According to G0W0@HSE06 with spin-orbit coupling, SbAs (Pnma) (start: HSE06) has a classification margin from one-shot GW of 0.44 eV, a signed inversion gap at the G0W0 level (negative when bands are inverted) of 0.44 eV and a persistent inversion energy in the single-shot GW approximation of 0.44 eV.

According to r2SCAN+rVV10, Ti$_3$S$_4$F (C2/m) has an E$_{form}$ of -1.90 eV per atom.

According to r2SCAN+rVV10, AuSb4P5 (P2) has an E$_{form}$ of 0.01 eV per atom.

At the r2SCAN meta-GGA level, Ga3Al10O17 (Cm) shows a magnetic moment of 0.00 μB per atom.